| Crystal | Symmetry | Functional | Spin polarisation of the current, negative for the minority spin [%] | Lowest plasma frequency of any direction [eV] | Highest plasma frequency of any direction [eV] | Resistivity times mean free path [10⁻¹⁶ Ω m²] | Resistivity times mean free path, along the best axis [10⁻¹⁶ Ω m²] | Resistivity times mean free path, along the worst axis [10⁻¹⁶ Ω m²] |
|---|---|---|---|---|---|---|---|---|
| Ni3RhGa4 | R3 | DFT-r2SCAN | 0.00 | 3.91 | 4.32 | 11.8 | 10.7 | 12.4 |
| LiTi₄N₄ | I4/m, #87 | DFT-r2SCAN | 0.00 | 3.58 | 5.82 | 12.5 | 7.5 | 18.6 |
| Ca5B3N6 | Im-3m | DFT-r2SCAN | 0.00 | 1.94 | 1.94 | 32.6 | 32.6 | 32.6 |
| Zr3NiAs2 | Pnma | DFT-r2SCAN | 0.00 | 1.61 | 3.43 | 23.7 | 13.4 | 59.1 |